Relaxed structures from a DFT study of an As dangling bond (backed by two Ga and one In) near the interface of Al2O3 on In0.5Ga0.5As(110)

They can include metastable forms and reference structures, such as a clean host or a free molecule. Learned potentials proposed many of the starting structures, and made any amorphous part.

A reaction's end (Al60As54FGa30H4In24O90, net moment 1 μB), relaxed in HSE06:
263
Lattice="11.849 0 0 0 12.4576 0 0.4713 -0.3127 30.4117" pbc="T T T"
As 1.652 4.14 0.143
As 1.628 8.229 0.182
As 7.355 8.262 0.175
As 1.641 12.448 0.292
As 7.809 4.134 0.431
Ga 3.102 6.194 0.487
Ga 9.075 1.906 0.627
Ga 8.895 6.454 0.646
Ga 8.944 10.028 0.709
Ga 2.733 10.301 0.802
As 7.75 12.28 0.811
Ga 2.772 2.11 0.853
H 8.569 12.29 2.089
In 0.23 4.128 2.348
In 0.28 8.215 2.426
In 6.124 4.161 2.498
As 10.445 6.195 2.543
In 6.065 8.209 2.461
In 0.181 12.36 2.475
As 10.498 2.028 2.613
As 4.469 2.114 2.617
As 4.45 6.161 2.581
As 10.463 10.242 2.621
As 4.416 10.255 2.59
In 5.85 12.394 2.675
Ga 9.014 2.008 4.633
As 1.697 4.109 4.568
As 7.673 4.096 4.612
Ga 9.046 6.177 4.619
As 1.746 8.208 4.606
As 7.642 8.233 4.575
Ga 9.007 10.306 4.635
As 1.733 12.389 4.609
As 7.611 12.392 4.644
Ga 3.07 2.045 4.681
Ga 3.134 6.144 4.652
Ga 3.077 10.298 4.671
In 0.134 -0.065 6.68
In 6.053 -0.06 6.744
As 4.456 2.016 6.741
As 10.38 2.001 6.711
In 0.122 4.082 6.659
In 6.074 4.078 6.698
As 4.475 6.144 6.721
As 10.381 6.157 6.707
In 0.122 8.23 6.655
In 6.066 8.221 6.674
As 4.478 10.305 6.702
As 10.385 10.316 6.687
As 1.709 8.23 8.741
Ga 3.084 10.303 8.741
As 1.718 -0.072 8.769
As 7.658 -0.069 8.802
Ga 3.074 2.015 8.808
Ga 9.027 2.003 8.801
As 1.697 4.08 8.765
As 7.657 4.07 8.791
Ga 3.076 6.152 8.757
Ga 9.019 6.152 8.788
As 7.657 8.228 8.761
Ga 9.02 10.309 8.751
As 4.467 6.135 10.8
In 6.054 8.209 10.834
In 11.976 8.223 10.83
As 4.48 10.299 10.773
As 10.38 10.306 10.811
In 6.037 -0.057 10.854
In 11.983 -0.072 10.856
As 4.438 2.004 10.893
As 10.38 2.001 10.897
In 6.056 4.063 10.867
In 11.984 4.069 10.873
As 10.384 6.142 10.871
Ga 3.13 10.281 12.822
Ga 8.934 10.311 12.815
As 1.746 -0.106 12.928
As 7.604 -0.046 12.945
As 1.745 4.069 12.947
Ga 3.131 6.132 12.863
As 1.757 8.205 12.873
As 7.624 8.202 12.932
Ga 3.099 1.991 12.998
Ga 8.983 2.014 12.969
As 7.617 4.088 12.981
Ga 9.017 6.146 12.953
As 10.327 10.245 14.806
As 4.531 10.296 14.836
In 11.868 -0.12 14.899
In 11.991 8.261 14.929
As 10.435 2.034 15.021
As 4.423 6.126 14.964
As 10.429 6.142 15.005
In 6.04 8.173 15.032
In 6.064 -0.048 15.08
As 4.427 2.021 15.144
In 6.053 4.05 15.113
In 12.05 4.085 15.059
Ga 2.686 6.424 16.709
Ga 3.018 10.304 16.739
Ga 8.987 10.089 16.845
As 1.643 -0.073 16.925
As 7.947 -0.096 16.967
As 7.893 3.801 17.018
Ga 2.806 2.073 17.066
Ga 9.035 5.964 17.057
As 1.414 8.451 17.138
As 7.579 8.016 17.184
As 1.514 4.282 17.315
Ga 9.649 1.901 17.399
H 4.024 10.432 17.949
H 7.093 12.246 18.201
O 3.689 6.609 18.32
O 10.328 10.055 18.267
O 10.897 2.906 18.471
O 3.379 1.502 18.922
O 9.986 5.602 18.863
O 10.381 0.583 18.978
O 5.155 4.028 19.176
Al 11.369 4.523 19.17
Al 10.941 11.435 19.183
Al 2.089 0.181 19.305
Al 4.001 5.281 19.421
Al 3.863 7.848 19.572
Al 7.049 8.48 19.639
O 5.151 9.047 19.566
O 8.036 9.942 19.645
Al 9.749 9.167 19.709
O 0.741 11.234 19.729
O 8.789 7.734 19.87
Al 11.126 1.901 19.982
Al 4.061 2.71 20.049
O 6.214 11.601 20.035
F 8.056 3.188 20.151
O 2.875 4.147 20.209
Al 8.958 6.081 20.241
O 3.16 11.27 20.206
O 1.048 1.385 20.266
O 2.276 8.374 20.307
Al 4.822 10.618 20.345
Al 6.499 3.915 20.425
O 0.712 5.7 20.383
O 7.277 5.589 20.472
Al 1.834 10.114 20.491
O 4.526 6.545 20.554
O 11.306 8.594 20.631
O 5.746 2.263 20.654
O 10.054 10.789 20.745
O 10.938 3.646 20.766
Al 8.084 11.2 20.807
Al 6.23 0.651 20.851
Al 0.778 7.405 20.872
O 7.968 0.506 21.146
O 6.705 8.013 21.392
Al 1.726 4.639 21.467
Al 5.979 6.339 21.573
O 10.591 1.227 21.659
O 3.448 2.143 21.693
Al 1.775 1.804 21.803
O 5.576 4.526 21.932
O 9.804 5.969 21.859
Al 11.178 9.98 21.957
O 5.098 0.329 22.093
O 1.181 9.982 22.132
O 4.944 10.168 22.11
Al 8.927 1.492 22.195
Al 10.169 4.236 22.25
O 7.735 10.503 22.416
O 1.116 3.258 22.502
Al 6.434 9.273 22.565
O 8.737 3.19 22.715
O 2.667 5.459 22.698
O 0.568 7.082 22.678
Al 4.774 1.96 22.938
O 1.329 0.535 22.972
Al 10.627 7.166 22.991
Al 11.369 0.461 23.053
O 5.217 6.63 23.152
O 10.421 8.898 23.151
Al 4.406 5.035 23.311
O 11.008 11.262 23.279
Al 4.698 11.562 23.276
O 8.925 0.48 23.683
O 11.114 4.439 23.713
Al 1.937 9.661 23.7
O 6.413 1.952 23.842
O 2.876 8.189 23.82
Al 1.981 6.614 23.894
O 4.256 3.417 23.999
Al 7.929 11.436 23.968
Al 7.516 3.321 24.127
O 3.167 10.895 24.134
O 4.046 0.759 24.193
O 6.121 8.756 24.193
O 6.218 11.691 24.185
O 11.13 1.622 24.348
Al 0.437 3.04 24.273
Al 4.52 7.657 24.385
Al 2.292 0.604 24.477
O 10.113 6.75 24.617
Al 10.692 10.055 24.578
O 6.794 4.734 24.716
O 2.022 2.275 24.947
O 3.616 6.038 24.898
O 0.668 9.694 24.893
O 8.848 10.304 24.943
Al 5.949 0.687 25.24
Al 9.464 1.339 25.2
Al 11.221 5.37 25.251
O 8.74 2.95 25.376
O 0.905 6.411 25.366
Al 3.679 2.799 25.531
O 12.062 3.867 25.843
O 7.682 0.47 25.918
Al 6.528 8.513 25.902
O 2.003 -0.178 26.021
Al 3.279 11.057 25.968
O 7.5 7.013 26.069
Al 9.248 7.046 26.143
O 4.796 8.188 26.113
O 5.004 1.835 26.329
Al 6.799 5.327 26.334
O 4.889 11.479 26.294
O 10.751 10.323 26.357
Al 3.769 5.632 26.631
O 2.985 4.003 26.705
O 10.179 5.668 26.744
O 2.489 9.732 26.815
Al 0.628 9.958 26.75
Al 8.961 10.113 26.765
O 10.046 1.437 26.856
O 7.113 9.831 26.91
O 5.34 5.496 27.149
Al 1.165 6.83 27.116
Al 8.937 3.07 27.163
Al 1.313 3.682 27.212
O 9.422 8.384 27.269
O 2.875 6.983 27.416
O 7.691 4.326 27.519
Al 3.713 8.584 27.493
O 12.127 8.284 27.562
Al 7.89 0.35 27.683
Al 5.727 10.745 27.666
Al 1.727 0.34 27.799
O 0.917 1.997 27.798
O 0.73 5.279 27.925
O 0.471 11.476 27.944
O 9.05 11.484 27.952
Al 4.934 1.22 28.061
O 3.364 0.564 28.215
Al 11.056 1.874 28.208
O 6.258 -0.114 28.269
O 8.002 1.991 28.259
O 10.37 3.521 28.301
Al 10.845 5.218 28.323
O 4.713 9.595 28.463
Al 10.642 8.261 28.595
Al 10.695 11.495 28.756
Al 6.917 3.312 28.868
O 5.399 2.558 29.039
O 10.497 6.611 29.329
O 10.676 0.727 29.473
O 10.56 9.823 29.462
H 4.66 5.892 29.764

A reaction's end (Al60As54FGa30H3In24O90), relaxed in HSE06:
262
Lattice="11.849 0 0 0 12.4576 0 0.4713 -0.3127 30.4117" pbc="T T T"
As 1.653 4.13 0.162
As 1.629 8.224 0.202
As 7.364 8.259 0.19
As 1.636 12.437 0.313
As 7.812 4.132 0.431
Ga 3.103 6.188 0.501
Ga 9.077 1.902 0.641
Ga 8.902 6.448 0.66
Ga 8.954 10.023 0.723
Ga 2.729 10.296 0.838
As 7.753 12.275 0.829
Ga 2.763 2.096 0.881
H 8.574 12.287 2.105
In 0.232 4.125 2.369
In 0.282 8.211 2.45
In 6.128 4.159 2.51
In 6.071 8.207 2.478
In 0.178 12.359 2.499
As 10.495 2.028 2.63
As 4.471 2.111 2.636
As 4.453 6.16 2.594
As 10.445 6.192 2.564
As 10.464 10.238 2.643
As 4.419 10.252 2.617
In 5.854 12.392 2.699
As 1.699 4.11 4.589
As 7.667 4.097 4.637
Ga 9.044 6.177 4.642
As 1.746 8.209 4.631
As 7.641 8.234 4.596
As 1.734 12.392 4.632
Ga 3.074 2.047 4.705
Ga 9.012 2.01 4.654
Ga 3.137 6.146 4.67
Ga 3.078 10.299 4.7
Ga 9.007 10.306 4.659
As 7.61 12.392 4.672
In 0.133 -0.058 6.703
As 10.376 2.007 6.731
In 0.121 4.086 6.681
In 6.076 4.085 6.738
As 4.474 6.15 6.743
As 10.378 6.16 6.732
In 0.121 8.234 6.683
In 6.066 8.226 6.698
As 4.476 10.31 6.732
As 10.384 10.322 6.713
In 6.054 -0.056 6.779
As 4.457 2.021 6.768
As 1.716 -0.062 8.793
As 7.651 -0.059 8.845
Ga 3.074 2.025 8.836
Ga 9.022 2.012 8.822
As 1.694 4.089 8.788
As 7.649 4.081 8.845
Ga 3.075 6.158 8.783
Ga 9.019 6.16 8.818
As 1.706 8.237 8.771
As 7.658 8.236 8.784
Ga 3.08 10.312 8.773
Ga 9.018 10.321 8.779
As 4.464 6.15 10.829
As 4.48 10.31 10.803
As 10.368 10.321 10.844
In 11.977 -0.061 10.878
In 6.033 -0.046 10.911
As 4.438 2.016 10.923
As 10.371 2.014 10.912
In 6.054 4.077 10.943
In 11.98 4.077 10.898
As 10.382 6.154 10.903
In 6.053 8.223 10.855
In 11.972 8.244 10.863
Ga 8.914 10.339 12.848
As 1.755 -0.095 12.94
Ga 3.106 6.16 12.878
As 1.749 8.243 12.912
Ga 3.159 10.309 12.873
As 7.578 -0.032 13.016
Ga 3.111 1.997 13.033
Ga 8.98 2.002 12.984
As 1.755 4.08 12.963
Ga 8.995 6.163 12.973
As 7.607 8.218 12.96
As 7.612 4.092 13.087
In 11.856 -0.124 14.881
In 11.937 8.312 14.941
As 10.267 10.282 14.856
As 4.575 10.381 14.887
As 10.443 2.043 15
As 4.368 6.176 14.996
As 10.419 6.152 15.011
In 12.037 4.091 15.051
In 6.009 8.21 15.054
As 4.442 1.987 15.18
In 5.952 4.09 15.197
In 6.225 -0.013 15.304
Ga 2.598 6.458 16.711
Ga 3.002 10.308 16.741
As 1.617 -0.076 16.926
As 8.019 3.754 16.936
Ga 8.922 10.255 16.923
Ga 2.796 2.056 17.058
Ga 9.021 6.028 17.053
As 1.357 8.49 17.145
As 7.566 8.06 17.187
As 1.475 4.271 17.323
As 7.798 -0.039 17.433
Ga 9.687 1.641 17.364
H 3.958 10.409 18
O 3.578 6.644 18.333
O 10.328 10.003 18.283
O 10.818 2.824 18.457
O 3.378 1.484 18.912
O 9.949 5.556 18.857
O 10.484 0.503 18.988
F 7.605 3.541 18.967
O 4.979 4.069 19.068
Al 11.321 4.449 19.096
Al 10.98 11.352 19.203
Al 2.101 0.159 19.297
Al 3.833 5.297 19.416
Al 3.853 7.862 19.573
Al 7.034 8.454 19.633
O 5.152 9.044 19.57
Al 9.734 9.13 19.726
O 8.039 9.89 19.677
O 0.782 11.198 19.734
O 8.772 7.689 19.872
Al 11.165 1.843 19.969
Al 4.038 2.715 20.014
O 6.246 11.572 20.066
Al 6.364 3.986 20.206
O 2.788 4.11 20.227
O 3.186 11.285 20.243
O 1.086 1.369 20.273
Al 8.978 6.056 20.264
O 2.281 8.377 20.334
Al 4.839 10.617 20.341
O 0.691 5.711 20.401
O 5.832 2.295 20.459
O 4.516 6.532 20.521
Al 1.872 10.115 20.529
O 7.32 5.487 20.56
O 10.929 3.614 20.734
O 11.285 8.561 20.659
Al 6.274 0.685 20.755
O 10.066 10.761 20.753
Al 8.053 11.212 20.759
Al 0.778 7.404 20.89
O 8.012 0.54 21.095
O 6.681 7.969 21.385
Al 1.654 4.627 21.474
Al 5.953 6.296 21.57
O 10.642 1.187 21.664
O 3.512 2.146 21.682
Al 1.833 1.797 21.798
O 5.446 4.483 21.818
O 9.827 5.943 21.868
Al 11.175 9.959 21.966
O 5.21 0.394 22.076
O 1.181 9.971 22.147
O 4.958 10.186 22.109
Al 8.987 1.416 22.216
Al 10.201 4.21 22.238
O 7.738 10.495 22.39
O 1.114 3.219 22.507
Al 6.439 9.259 22.543
O 8.74 3.147 22.6
O 2.619 5.444 22.693
O 0.569 7.084 22.7
Al 11.443 0.429 23.046
O 1.389 0.512 22.959
Al 4.816 1.976 22.958
Al 10.632 7.158 23
Al 4.335 5.005 23.244
O 5.208 6.566 23.151
O 10.42 8.886 23.172
Al 4.74 11.605 23.244
O 11.028 11.247 23.288
O 8.93 0.44 23.695
O 11.118 4.397 23.717
Al 1.957 9.663 23.708
O 2.891 8.185 23.807
O 6.444 1.965 23.866
Al 1.974 6.616 23.906
Al 7.942 11.393 23.946
O 4.28 3.422 24.013
Al 7.585 3.302 24.093
O 3.184 10.911 24.126
O 4.083 0.748 24.157
O 6.129 8.721 24.168
O 6.243 11.688 24.188
O 11.159 1.574 24.347
Al 0.452 3.003 24.284
Al 4.526 7.625 24.374
Al 2.338 0.573 24.473
O 6.932 4.753 24.65
O 10.123 6.723 24.619
Al 10.711 10.043 24.588
O 2.052 2.249 24.938
O 3.58 6.034 24.884
O 0.688 9.687 24.902
O 8.862 10.286 24.945
Al 5.992 0.685 25.246
Al 9.489 1.287 25.212
O 8.804 2.919 25.34
Al 11.23 5.345 25.254
O 0.902 6.4 25.378
Al 3.692 2.798 25.543
O 12.08 3.845 25.844
O 7.71 0.473 25.938
Al 6.54 8.498 25.884
O 2.04 -0.186 26.029
Al 3.305 11.038 25.964
O 7.518 7.008 26.066
Al 9.265 7.031 26.148
O 4.811 8.161 26.099
O 5.007 1.811 26.323
Al 6.841 5.306 26.277
O 4.911 11.464 26.296
O 10.766 10.313 26.364
Al 3.772 5.619 26.609
O 2.987 3.992 26.71
O 10.192 5.65 26.749
O 2.511 9.714 26.809
Al 0.646 9.945 26.758
Al 8.974 10.096 26.769
O 10.079 1.417 26.86
O 7.127 9.814 26.898
Al 8.97 3.048 27.141
O 5.359 5.437 27.055
Al 1.177 6.817 27.126
Al 1.319 3.67 27.227
O 9.442 8.37 27.274
O 2.892 6.965 27.418
O 7.716 4.301 27.478
Al 3.733 8.565 27.484
O 12.145 8.274 27.573
Al 7.909 0.338 27.701
Al 5.747 10.729 27.665
Al 1.75 0.327 27.805
O 0.935 1.982 27.807
O 0.739 5.267 27.934
O 0.492 11.463 27.947
O 9.065 11.466 27.959
Al 4.95 1.206 28.063
O 3.382 0.551 28.238
Al 11.075 1.857 28.222
O 6.275 -0.129 28.274
O 8.037 1.982 28.259
O 10.391 3.506 28.299
Al 10.853 5.205 28.332
O 4.738 9.569 28.453
Al 10.658 8.25 28.606
Al 6.945 3.306 28.845
Al 10.714 11.48 28.763
O 5.428 2.555 29.015
O 10.507 6.599 29.336
O 10.688 0.709 29.482
O 10.574 9.812 29.473
H 4.653 5.885 29.767
